DFT results

rev-vdW-DF2 predicts that the SiH2N(C(CH3)(NCH3))(CH3) fragment on Co–Si-terminated CoSi2 (110) has a net charge of the adsorbed species by Bader analysis of -1.09 e, an adsorbate-induced work function change, one adsorbate per 1.21 nm² of -0.78 eV and a highest adsorbate normal-mode frequency (harmonic approximation) of 3002 cm^-1.

rev-vdW-DF2 predicts that CH3 on PF3-precovered Mo(110) (3.6 PF3/nm²) (A = 1.12 nm²) has a net charge of the adsorbed species by Bader analysis of -0.45 e, a change in work function due to adsorption of 0.05 eV and a highest adsorbate normal-mode frequency (harmonic approximation) of 2862 cm^-1.

rev-vdW-DF2 predicts that cyclo[CCHCHCHCH] adsorbed on Al-terminated γ-TiAl(110) precovered with 15.3 Al per nm² (A = 1.37 nm²) has a net charge of the adsorbed species by Bader analysis of -1.57 e, a change in work function due to adsorption of -0.19 eV and a highest adsorbate normal-mode frequency (harmonic approximation) of 3136 cm^-1.

r2SCAN+rVV10 gives Ru(acac)3 adsorbed on amorphous HfO2 with 6.7 OH per nm² (adsorbed without dissociation, 0.42/nm²) (remark: partly dissociated, with a bond stretched by over 18%; one small patch, and a learned potential made the glass) a net charge of the adsorbed species by Bader partitioning of -0.11 e, a shift in the local vacuum level above the surface upon adsorption of -0.55 eV and an unsigned net spin moment of the adsorbate by Hirshfeld population analysis of 0.98 μB.

rev-vdW-DF2 gives RhCl(CO) on the Si-terminated RhSi(011) surface (MnP type, axes b < a < c) with a precoverage of 15.2 Si per nm² (A = 1.58 nm²) (remark: an adsorbed state may be short-lived) a net charge of the adsorbed species by Bader analysis of -1.20 e, a change in work function due to adsorption of 0.19 eV and a highest adsorbate normal-mode frequency (harmonic approximation) of 1987 cm^-1.

rev-vdW-DF2 predicts that CHOH on PF3-precovered Rh(111) (3.0 PF3/nm²) (A = 1.01 nm²) (remark: an adsorbed state may be short-lived) has a net charge of the adsorbed species by Bader analysis of -0.04 e, a change in work function due to adsorption of -0.02 eV and a highest adsorbate normal-mode frequency (harmonic approximation) of 3411 cm^-1.

rev-vdW-DF2 predicts that adsorbed SiH2I on NiSi(111) (mixed Ni/Si termination, CO precoverage 8.6 nm⁻²) (A = 1.16 nm²) (remark: the surface itself rearranges; the layer rearranges into a higher form than its reference, and a lower one may exist) has a net charge of the adsorbed species by Bader analysis of 0.11 e, a change in work function due to adsorption of -0.03 eV and a highest adsorbate normal-mode frequency (harmonic approximation) of 2170 cm^-1.

rev-vdW-DF2 gives O3 on CH2CHCH2-precovered Ru(0001) (2.9 CH2CHCH2/nm²) (A = 1.02 nm²) (remark: a stray imaginary mode, so a lower structure may lie near; an adsorbed state may be short-lived; it may split as it lands) a net charge of the adsorbed species by Bader analysis of -1.08 e, a change in work function due to adsorption of 0.47 eV and a highest adsorbate normal-mode frequency (harmonic approximation) of 670 cm^-1.

rev-vdW-DF2 predicts that Al(CH3) on Al/Ir-terminated IrAl(110) at an initial Al adatom coverage of 9.8 × 10¹⁴ cm⁻² (A = 1.02 nm²) (remark: an adsorbed state may be short-lived; the search may have missed a lower arrangement of the layer) has a net charge of the adsorbed species by Bader analysis of 1.13 e, a change in work function due to adsorption of -0.03 eV and a highest adsorbate normal-mode frequency (harmonic approximation) of 3004 cm^-1.

r2SCAN+rVV10 gives Hf(NMe2)4 adsorbed on fluorinated hexagonal La2O3(0001), with 15.0 F per nm² (coverage 0.83 per nm², intact) (remark: one of several forms of this termination; the surface is metastable, as it has a lower form) a net charge of the adsorbed species by Bader partitioning of 0.19 e and a shift in the local vacuum level above the surface upon adsorption of -0.78 eV.

rev-vdW-DF2 gives atomic H on PF3-precovered (3.0 nm⁻²) Al/Rh-terminated RhAl(110) (A = 1.01 nm²) a net charge of the adsorbed species by Bader analysis of -0.34 e, a change in work function due to adsorption of -0.03 eV and a highest adsorbate normal-mode frequency (harmonic approximation) of 1075 cm^-1.

rev-vdW-DF2 gives adsorbed SiH3SiHSiH3 on CoSi(100) (mixed Co/Si termination, CH2CHCH2 precoverage 3.4 nm⁻²) (A = 1.17 nm²) (remark: the layer rearranges into a higher form than its reference, and a lower one may exist) a net charge of the adsorbed species by Bader analysis of -0.10 e, a change in work function due to adsorption of 0.37 eV and a highest adsorbate normal-mode frequency (harmonic approximation) of 2143 cm^-1.

rev-vdW-DF2 predicts that Ni(CO)3 adsorbed on Ni(111) (remark: some starts fell apart, so it may be short-lived) has a net charge of the adsorbed species by Bader analysis of -0.91 e, an adsorbate-induced work function change, one adsorbate per 0.85 nm² of 0.47 eV and a highest adsorbate normal-mode frequency (harmonic approximation) of 1583 cm^-1.

rev-vdW-DF2 gives CHCCCHCO adsorbed on Ir(100) a net charge of the adsorbed species by Bader analysis of -0.64 e, an adsorbate-induced work function change, one adsorbate per 1.19 nm² of -0.32 eV and a highest adsorbate normal-mode frequency (harmonic approximation) of 3022 cm^-1.

rev-vdW-DF2 gives SiH4 adsorbed on Si-terminated IrSi(011) (axes b < a < c) precovered with 7.6 Si per nm² (A = 1.57 nm²) a net charge of the adsorbed species by Bader analysis of -0.03 e, a change in work function due to adsorption of -0.04 eV and a highest adsorbate normal-mode frequency (harmonic approximation) of 2175 cm^-1.

rev-vdW-DF2 gives adsorbed OH on Si-terminated Mo3Si(110) carrying 17.7 pre-adsorbed O per nm² (A = 1.35 nm²) (remark: the surface itself rearranges; the layer rearranges into a lower form than its reference; the layer has a lower arrangement that the search missed; may include a further rebuilding of the surface) a net charge of the adsorbed species by Bader analysis of -0.78 e, a change in work function due to adsorption of -0.43 eV and a highest adsorbate normal-mode frequency (harmonic approximation) of 3752 cm^-1.